Compound & Symmetry & Case & Functional & Remark & Result \\
\hline
Zn$_{5}$NbZr$_{4}$ & P4/mmm, tetragonal & neutral vacancy on the Zn sublattice (site 3 of 3), cell size N$_{atoms}$ = 40 & r2SCAN meta-GGA & - & mean outward shift of the defect site's first shell of neighbours -0.046 Å; largest shift of a host atom 0.099 Å \\
Ta2NbNi3Al6 & Cm & neutral Nb-on-Al antisite (site 3 of 6), 36-atom cell & r2SCAN meta-GGA & doubtful: a label or description may not fit the structure that was computed & mean outward shift of the defect site's first shell of neighbours 0.130 Å \\
Al$_{4}$Ga$_{4}$Mg$_{5}$ & P$\bar{1}$, triclinic & neutral vacancy on the Ga sublattice, cell size N$_{atoms}$ = 26 & r2SCAN meta-GGA & - & mean outward shift of the defect site's first shell of neighbours -0.020 Å; largest shift of a host atom 0.129 Å \\
SnCsF$_{2}$Br & Cm, monoclinic & neutral vacancy on the F sublattice, cell size N$_{atoms}$ = 35 & DFT (PBEsol) & - & mean outward shift of the defect site's first shell of neighbours -0.431 Å; largest shift of a host atom 0.442 Å \\
La$_{8}$AsSe$_{4}$S$_{3}$ & R$\bar{3}$m, rhombohedral & neutral vacancy on the S sublattice, cell size N$_{atoms}$ = 32 & r2SCAN meta-GGA & - & mean outward shift of the defect site's first shell of neighbours 0.064 Å; largest shift of a host atom 0.074 Å \\
RhNiKCl$_{6}$ & P312, trigonal & neutral vacancy on the Cl sublattice, cell size N$_{atoms}$ = 27 & DFT (PBEsol) & - & mean outward shift of the defect site's first shell of neighbours 0.104 Å; largest shift of a host atom 0.177 Å \\
V$_{3}$Nb$_{2}$HfN$_{6}$ & P3m1, trigonal & neutral Hf on the Nb site (site 2 of 2), cell size N$_{atoms}$ = 48 & r2SCAN meta-GGA & - & mean outward shift of the defect site's first shell of neighbours 0.025 Å; largest shift of a host atom 0.029 Å \\
Rh$_{5}$NbSi & P4/mmm, tetragonal & neutral Rh on the Nb site, cell size N$_{atoms}$ = 28 & r2SCAN meta-GGA & - & mean outward shift of the defect site's first shell of neighbours -0.023 Å; largest shift of a host atom 0.042 Å \\
KH4MnO2Cl3 & P-1 & neutral K vacancy, 44-atom cell & r2SCAN meta-GGA & - & mean outward shift of the defect site's first shell of neighbours 0.070 Å; largest shift of a host atom 0.283 Å \\
SnSi7Ge8 & P3m1 & neutral Ge vacancy (site 2 of 4), 32-atom cell & r2SCAN meta-GGA & - & mean outward shift of the defect site's first shell of neighbours -0.037 Å; largest shift of a host atom 0.296 Å \\
ordered In$_{0.25}$Al$_{0.75}$P$_{0.625}$As$_{0.375}$ & P3m1, trigonal & neutral vacancy on the In sublattice (next to 4 P), cell size N$_{atoms}$ = 64 & r2SCAN meta-GGA & - & mean outward shift of the defect site's first shell of neighbours -0.172 Å; largest shift of a host atom 0.264 Å \\
CdHgZn2Se4 & Pm & neutral Se vacancy (next to 2 Cd, 1 Hg and 1 Zn), 32-atom cell & r2SCAN meta-GGA & - & mean outward shift of the defect site's first shell of neighbours -0.286 Å; largest shift of a host atom 1.197 Å \\
ordered Sn$_{0.5}$Si$_{1.5}$GeC & Fmm2, orthorhombic & neutral vacancy on the Si sublattice (site 1 of 2), cell size N$_{atoms}$ = 32 & r2SCAN meta-GGA & - & mean outward shift of the defect site's first shell of neighbours 0.527 Å; largest shift of a host atom 0.533 Å \\
GeSi$_{4}$C & Imm2, orthorhombic & neutral C on the Si site (next to 1 Ge and 3 Si), cell size N$_{atoms}$ = 30 & r2SCAN meta-GGA & - & mean outward shift of the defect site's first shell of neighbours -0.285 Å; largest shift of a host atom 0.342 Å \\
La5Sn3Br & P63/mcm & neutral Sn-on-Br antisite, 36-atom cell & r2SCAN meta-GGA & - & mean outward shift of the defect site's first shell of neighbours -0.007 Å; largest shift of a host atom 0.087 Å \\
Ga$_{2}$InAu$_{2}$ & P6$_{3}$/mmc, hexagonal & neutral vacancy on the Au sublattice, cell size N$_{atoms}$ = 30 & r2SCAN meta-GGA & - & mean outward shift of the defect site's first shell of neighbours -0.171 Å; largest shift of a host atom 0.320 Å \\
MgAg2MnO4 & P2/m & neutral Ag-on-Mn antisite, 32-atom cell & r2SCAN meta-GGA & - & mean outward shift of the defect site's first shell of neighbours 0.172 Å; largest shift of a host atom 0.207 Å \\
RbClF & I4/mmm, tetragonal & neutral vacancy on the Rb sublattice, cell size N$_{atoms}$ = 30 & r2SCAN meta-GGA & - & mean outward shift of the defect site's first shell of neighbours 0.213 Å; largest shift of a host atom 0.259 Å \\
ordered ZnS$_{0.125}$Te$_{0.875}$ & R3m, rhombohedral & neutral vacancy on the Te sublattice (site 6 of 7), cell size N$_{atoms}$ = 48 & HSE06 hybrid DFT & doubtful: the cells may differ in a second way, such as a distortion that only some of them made, so their differences needn't come from the stated change & mean outward shift of the defect site's first shell of neighbours -0.098 Å; largest shift of a host atom 1.276 Å \\
ordered Hf$_{0.75}$Zr$_{0.25}$Se$_{1.75}$Te$_{0.25}$ & P3m1, trigonal & neutral vacancy on the Se sublattice (site 5 of 7), cell size N$_{atoms}$ = 36 & r²SCAN+D3(BJ) & - & mean outward shift of the defect site's first shell of neighbours 0.342 Å; largest shift of a host atom 0.366 Å \\
Rh$_{4}$ZrY$_{3}$ & P4/mmm, tetragonal & neutral vacancy on the Zr sublattice, cell size N$_{atoms}$ = 32 & r2SCAN meta-GGA & - & mean outward shift of the defect site's first shell of neighbours 0.089 Å; largest shift of a host atom 0.311 Å \\
NbCs$_{2}$ClI$_{5}$ & I4mm, tetragonal & neutral vacancy on the I sublattice (site 2 of 2), cell size N$_{atoms}$ = 36 & r2SCAN meta-GGA & - & mean outward shift of the defect site's first shell of neighbours 0.195 Å; largest shift of a host atom 1.351 Å \\
ordered TiCl$_{1.5}$Br$_{1.5}$ & P$\bar{6}$2m, hexagonal & neutral vacancy on the Ti sublattice, cell size N$_{atoms}$ = 24 & r²SCAN+D3(BJ) & - & mean outward shift of the defect site's first shell of neighbours 0.015 Å; largest shift of a host atom 0.408 Å \\
Pb$_{5}$Mg$_{2}$S$_{5}$Se$_{2}$ & Cm, monoclinic & neutral Se on the Pb site (site 5 of 5), cell size N$_{atoms}$ = 42 & r2SCAN meta-GGA & - & mean outward shift of the defect site's first shell of neighbours 0.047 Å; largest shift of a host atom 0.471 Å \\